Simulation summary

gaseous Zr(SiH3)Cl3 | PBE0-D3(BJ) | Zr-Si distance (centre to ligand): 2.726 Å | Zr-Cl distance (centre to ligand): 2.315 Å | intrinsic atomic orbital charge on the central Zr: 1.16 e | Bader charge on the central Zr: 2.12 e